Computed values

hydroxylated anatase TiO2(001), with 4.7 terminal OH per nm², reaction O-H* + O-TiBr3* → (O)2TiBr2* + HBr (later ligand exchange; following O-H* + TiBr4 → O-TiBr3* + HBr; the grafted Ti is bonded to one O and one OH of the surface), 1.28 nm² cell / transition-state theory on rev-vdW-DF2//r2SCAN+rVV10 (remark: r2SCAN+rVV10 missed its lab check on barriers) / log10(k/s⁻¹) at 100 °C: 8.2 / log10(k/s⁻¹) at 200 °C: 9.1 / log10(k/s⁻¹) at 300 °C: 9.7 / log10(k/s⁻¹) at 400 °C: 10.1
α-alumina, Re_Al, q = +2, S = 1, approximate C1 symmetry / r2SCAN on HSE06 geometries / combined contribution of all aluminum atoms to the net spin magnetisation: 0.05 electrons / combined contribution of all oxygen atoms to the net spin magnetisation: 0.52 electrons / combined contribution of all rhenium atoms to the net spin magnetisation: 1.43 electrons
β-Si3N4 (space group P63/m), Tc on Si's site, charge 0, spin 1/2, about Cs symmetry, nucleus: N with 2 Si at 1.70 to 1.71 Å and 1 Tc at 1.90 Å, 1.9 Å from the atom with the most spin, mean of 2 alike / HSE06 / atomic p spin population ρ_p (PAW sphere): 0.051 electrons
aqueous H3PO4 attack on the In-O bond joining In(OH)2(H2O) and OGa(OH)2(H2O) in a cluster model of an In/Ga/Zn/Sn oxide like IGZO or ITO, alternative path (not the lowest found) with the incoming ligand adding to the metal first, 3 extra explicit waters, 1 M etchant / PBE0-D3(BJ)/SMD//B3LYP-D4 (remark: this method missed its lab check; the metal has fewer neighbors than in many solids, so may react far more easily than its film; the metal may hold too few waters; ωB97M-V's barriers on metals are below measured ones; forms with a further bridge, which can be much lower, were left out) / free energy of activation ΔG_act (25 °C, max. rise from reactants or any prior minimum): 44.6 kJ mol⁻¹
alpha-gallium nitride, Ca_Ga-P_N complex, total spin moment of 0 μB in the +1 charge state and 1 μB in the 0 charge state, with a metastable structure in the +1 charge state / HISS (remark: it has rearranged away from the named sites; a lower electronic state was found; one vibration describes it poorly; such values missed their lab check) / S_HR in charge state +1, from the geometry of charge state 0: 40 / effective phonon energy at charge +1, +1/0 configuration coordinate: 35 meV / S_HR in charge state 0, from the geometry of charge state +1: 110 / effective phonon energy at charge 0, +1/0 configuration coordinate: 27 meV
vacuum-separated HfO2 (111) slab containing 6 cation planes and constructed from the non-centrosymmetric orthorhombic structure (space group Pca2_1), c-polarized, +P face with 1 extra OH⁻ and −P face with 1 extra H⁺, doped 2 Al for Hf with 1 O vacancy per 45 Å² cell, dopants central / r2SCAN on r2SCAN+rVV10 geometries (remark: not checked against measurements; the doped film is only metastable; sensitive to the arrangement of H; its sign can depend on which middle layer the dopants took) / ΔE_vac(doped) − ΔE_vac(undoped) with ΔE_vac taken as positive minus negative polar face: 0.14 eV
CH2OH adsorbed on a (321) molybdenum surface already carrying 1.8 acetylacetonate groups per square nanometer, 1.67 nm² cell, acac: acetylacetonate / optB88-vdW//rev-vdW-DF2 (remark: the same calculation in rev-vdW-DF2 missed its lab check on clean surfaces; the layer has a lower arrangement that the search missed; the clean surface's cell may differ in width) / change in adsorbate binding energy from the clean surface (positive = weakened, negative = strengthened): 0.06 eV
silanol-terminated SiO2 (α-cristobalite, (101) face) with 4.9 single ≡Si–OH sites per nm², C atom (in C8H17N2Ni; bonded to 3 H and C; 3.1 Å above the adsorbate-free surface's top heavy atom; one of 4 alike) of the adsorbed product of the step O-H* + Ni(iPr-amd)2 → O-Ni(iPr-amd)* + HiPr-amd (iPr-amd = N,N'-diisopropylacetamidinato), adsorbed at an areal density of 0.61/nm² / r2SCAN ΔSCF on r2SCAN+rVV10 geometries (remark: not checked against measurements; the product may have lower forms) / carbon 1s core-electron binding energy shift (ΔCEBE) from C bonded to 4 H in gaseous CH4: -0.10 eV / initial-state contribution to the C 1s core-level shift relative to C bonded to 4 H in gas-phase CH4: 1.18 eV / screening term in ΔE_B(C 1s) relative to C bound to 4 H in CH4(g): -1.28 eV
zinc blende indium phosphide (space group F-43m), O_P-S_P complex, charge +1, spin 1/2, about Cs symmetry, nucleus: In with 4 P at 2.55 to 2.58 Å, 7.05 Å from the atom with the most spin, mean of 2 alike / PBEsol on HSE06 geometries (remark: this charge is never the stable one) / atomic spin population (Voronoi partitioning): 0.007 electrons
splitting of surface-bound CH3N(CH2)CHC(CH2)O into surface-bound CH3N(CH)CHC(CH2)O and one hydrogen adatom on the nickel/silicon-terminated (010) face of NiSi (b the shortest axis, c the longest) / r2SCAN+rVV10//rev-vdW-DF2 (remark: the same calculation in rev-vdW-DF2 missed its lab check) / activation energy (E_a) relative to the adsorbed reactant state: 1.37 eV
clean (111) surface of copper, surface Cu atom (bonded to 9 Cu, and to 2 C of the adsorbate; 0.2 Å above the adsorbate-free surface's top heavy atom) beside the adsorbed product of the step Et* → CH2=CH2* + H* (earlier: Et is adsorbed alone), adsorbed at an areal density of 1.14/nm² / r2SCAN+rVV10 (remark: the product may have lower forms) / minimum bond distance r_min(Cu–Cu): 2.54 angstrom / length of the longest copper–copper bond: 2.63 angstrom / closest Cu–C contact distance to the adsorbate: 2.19 angstrom / maximum Cu–C bond distance to the adsorbate: 2.20 angstrom
formation of CH3CHOH* and H* from CH3CH2OH* on the Rh(111) slab with EtCp preadsorbed at a surface density of 1.9 nm⁻², 1.57 nm² of surface per periodic cell / harmonic transition-state theory on rev-vdW-DF2 (remark: this method missed its lab check on clean surfaces' barriers) / log10 of the rate constant of the forward reaction in s⁻¹ at 200 °C: 6.9 / log10 of the rate constant of the forward reaction in s⁻¹ at 300 °C: 7.9 / log10 of the rate constant of the forward reaction in s⁻¹ at 400 °C: 8.6 / log10 of the site-normalized backward rate constant in s⁻¹ at unit coverages, 300 °C: 7.4
wurtzite-type Zn0.67Mg0.33O containing 8.33 at.% substitutional sulfur on an anion basis, stress-free, single Zn32Mg16O44S4 special quasirandom structure, lowest-barrier path found without constraints for polarization reversal in 48 formula units / HSE06 on r2SCAN+rVV10 geometries / theoretical electronic band gap (at the transition state): 3.1 eV
interstitial H in amorphous In-Ga oxide (In:Ga = 1:1), 180-atom sample no. 6 / r2SCAN + transition-state theory (remark: a learned potential made the glass; the activation energy is too high, to judge by measurements) / log10 of the pre-exponential factor of the diffusion coefficient in cm²/s, q = +1, from 100 to 400 °C: -1.4
Ni2Al3 (space group P-3m1), free-standing 1.4 nm thick (11-20) film, 7 atomic layers / r2SCAN (remark: this method missed its lab check on elements' work functions) / WF: 4.81 eV
O vacancy close to the o-Hf0.5Zr0.5O2(100)/a-Al2O3 heterointerface, interface 1, depth 1.3 Å into a-Al2O3, 3 aluminum neighbors / TASK (remark: one site in one model; includes a wider rearrangement of the stack; not converged with the cell's size; a lower structure may be missing; the same calculation in HSE06 missed its lab check) / U_eff = E(q+1) + E(q−1) − 2E(q) at q = +1: -0.06 eV
a-InGaZnO (In:Ga:Zn = 3:1:1), O atom (bonded to 2 In and 2 Ga at 1.86 to 2.33 Å), quenched structure 5, no defects / r2SCAN with semicore states (remark: such values missed their lab check; a learned potential made the glass) / ¹⁷O quadrupolar coupling constant C_Q: -3.02 MHz
aqueous [Zr(C6H10NO4)(OH)(H2O)2], capped octahedral, singlet, ligand bound by 2 alcohol O, 1 amine N and 1 carboxyl O; ligand, in any protonation state: bicinate / ωB97M-V/SMD//B3LYP-D4 with 12 explicit outer waters / total charge on the outer waters from IAO population analysis: -0.17 e
N,F-codoped polar orthorhombic ZrO2 (Pca2_1) with N on 1.56% and F on 1.56% of the anion sites, zero stress, Zr32O62NF supercell, homogeneous switching with the polar and spacer layers exchanging roles / r2SCAN+rVV10 / V/N_cation at the transition state: 34.14 Å^3 / theoretical electronic band gap (at the transition state): 4.1 eV
amorphous Ga-Zn oxide (Ga:Zn = 2:1), O atom (bonded to 3 Ga at 1.81 to 1.95 Å), defect-free, quenched sample 3 / LAK on r2SCAN geometries (remark: such values missed their lab check; a learned potential made the glass) / ¹⁷O quadrupolar coupling constant C_Q: 3.63 MHz
InGaZnO4, recoiling O atom, layered, Ga/Zn-ordered structure, axes b < a < c, bonded to 3 In and 1 Zn, 182-atom cell at 0 K, kicked along [-0.74 1 -0.52], 51° from pointing at a bonded neighbour, on a line that passes 0.7 Å from the Ga atom 3.8 Å ahead, one trajectory after a recoil of 17.2 eV / r2SCAN molecular dynamics (remark: may be off, as a trajectory didn't conserve energy well; may depend on the k-points and the cell's size) / ΔE_pot at 28.66 fs (relative to the pristine crystal): 10.71 eV / ΔE_pot at 42.84 fs (relative to the pristine crystal): 11.79 eV / ΔE_pot at 62.71 fs (relative to the pristine crystal): 11.25 eV / ΔE_pot at 93.98 fs (relative to the pristine crystal): 11.79 eV / ΔE_pot at 140.2 fs (relative to the pristine crystal): 11.25 eV / ΔE_pot at 210.94 fs (relative to the pristine crystal): 10.35 eV
diamond(111), with one H on each top C atom, after adsorbing 2.3 HF per nm², reaction HF(g) → HF(surface, split or whole), 0.88 nm² cell / RPA@PBEsol//r2SCAN+rVV10 (remark: r2SCAN+rVV10 missed its lab check on metals; a rebuilt layer, which a real surface needn't reach) / mean reaction energy between zero coverage and this coverage: 1.27 eV
Si dangling-bond defect with O_3 back-bonding near the interface of nitrided SiO2 on Si0.75Ge0.25(110) under strain to Si, 6.1 Å into the amorphous SiO2 from interface 1, total charge 0, reaction: Si• + H2O → Si-OH + H / HSE06 (remark: one path at one site in one model; the bonds that change differ from those named; only one step of a longer route, starting from an intermediate; the products have a lower arrangement; not checked against measurements) / E_a,rev: 0.88 eV
breaking of the Si–O bond (Si(OH)2-O in ring Si(OH)2O(SiH2O)4, cluster model of SiO2) by H3PO4 and H3O⁺ in aqueous solution, associative mechanism, not the lowest pathway located, 3 additional explicit waters, preformed etchant complex at 1 mol/L / PBE0-D3(BJ)/SMD//B3LYP-D4 (remark: this method missed its lab check; the vibrations don't confirm a saddle) / free energy of activation ΔG_act (25 °C, max. rise from reactants or any prior minimum): 73.1 kJ mol⁻¹
surface reaction SiHCl3* → SiCl3* + H* on the (110) face of CsCl-type RuSi with mixed Ru–Si termination and 6.2 preadsorbed CO per nm², 0.97 nm² of surface per periodic cell / optB88-vdW//rev-vdW-DF2 (remark: the same calculation in rev-vdW-DF2 missed its lab check on clean surfaces' barriers; the clean surface's value is doubtful; DFT didn't follow the whole path) / difference in gas-referenced transition-state energy between the covered and clean surfaces (covered − clean): 0.17 eV
aqueous-phase [Cr(HSO4)(H2O)5]2+, octahedral, quartet, ligand bound by 1 sulfuryl O, protonated at sulfuryl O; ligand, in any protonation state: sulfate / B3LYP-D4/C-PCM with 12 explicit outer waters / mean Cr–O distance to the ligand's sulphuryl O: 1.990 angstrom / Cr–water bond distance (avg.): 1.995 angstrom / n_HB donated to outer-shell waters: 10 / hydrogen-bond number N_HB (donor: outer waters, acceptor: solute): 2
α-quartz germanium dioxide, N_O, total spin moment of 1 μB in the +2 charge state and 2 μB in the +1 charge state, with a metastable structure in the +1 charge state / HISS (remark: it has rearranged away from the named sites; the same atoms are lower as another defect; this method missed its lab check) / (2+/+) charge transition level above the VBM: 3.32 eV / (2+/+) charge transition level below the CBM: 3.59 eV
interstitially incorporated O2 molecule in amorphous indium-gallium oxide (In:Ga molar ratio of 3:1), at a site beside a void where it rests at charge 0 as a triplet O2 molecule, O–In bonds of 2.36 Å and 2.50 Å, Fermi level at the conduction band minimum, against O2 gas / HISS (remark: a learned potential made the glass; not checked against measurements, and a related check on crystals missed; without dispersion; one site in one model; includes a lasting rearrangement of the glass) / E^f (q = -1): -0.51 eV / E^f (q = -2): -1.10 eV
bare cubic TaN(100), distorted, surface Ta atom (bonded to 5 N, and to N of the adsorbate; 0.3 Å below the adsorbate-free surface's top heavy atom; Ta-N 2.08 to 2.45 Å, Ta-adsorbate N 1.93 Å) beside reacted W(NtBu)2(NMe2)2 (split into C10H24N3W (on N and Ta) and C2H6N (on Ta)), coverage 0.65 per nm² / r2SCAN ΔSCF on r2SCAN+rVV10 geometries (remark: its lab check passed, but had no case like this; the thin slab distorts; the surface is metastable, as it has a lower form; the slab is probably too thin, so it may be 0.4 eV off; other products may be lower) / Ta 4f7/2 CLS relative to the substrate component: 0.64 eV / initial-state contribution to the Ta 4f7/2 core-level shift relative to the substrate peak: 0.35 eV / final-state contribution to the Ta 4f7/2 core-level shift relative to the substrate peak: 0.29 eV
aqueous conversion of [Hf(C6H10NO4)(OH)(H2O)2] (distorted capped trigonal prismatic, singlet, ligand bound by 2 alcohol O, 1 amine N and 1 carboxyl O) to [Hf(C6H10NO4)(OH)(H2O)] (octahedral, singlet, ligand bound by 2 alcohol O, 1 amine N and 1 carboxyl O), balanced by liquid water; ligand, in any protonation state: bicinate / r2SCAN-D4/SMD//B3LYP-D4 with no outer waters (remark: not checked against measurements) / standard Gibbs energy change at 25 °C: -1.1 kJ mol⁻¹
gaseous GeCl3(NHMe), name: trichloro(methylamino)germane / G0W0@ωB97X-D3(BJ)//ωB97X-D3(BJ) / vertical ionization energy from occupied level 7 (counted from the HOMO, degenerate levels as one): 14.3 eV / vertical ionization energy from occupied level 8 (counted from the HOMO, degenerate levels as one): 15.2 eV / vertical ionization energy from occupied level 9 (counted from the HOMO, degenerate levels as one): 15.7 eV / vertical ionization energy from occupied level 10 (counted from the HOMO, degenerate levels as one): 16.8 eV / vertical ionization energy from occupied level 11 (counted from the HOMO, degenerate levels as one): 18.6 eV
a-InGaZnO (In:Ga:Zn = 4:1:1), O atom (of those within 4 Å) whose 1s level changes most at interstitial H (charge -1) / r2SCAN ΔSCF (remark: not checked against measurements; a learned potential made the glass; without the cell's charged background, about 0.2 eV higher per unit of positive charge; some sites aren't minima in HSE06; some sites include a lasting rearrangement of the glass; most sites probably have a lower form) / O 1s XPS binding-energy shift from the element's average in the defect-free film (mean over the 3 sites 3-fold coordinated by In): -0.31 eV / O 1s XPS binding-energy shift from the element's average in the defect-free film (mean over the 4 sites 4-fold coordinated by In): -0.19 eV / relative O 1s binding energy (O mean in the defect-free film set to zero), mean across the 3 sites with 1 In + 2 Ga coordination: 0.36 eV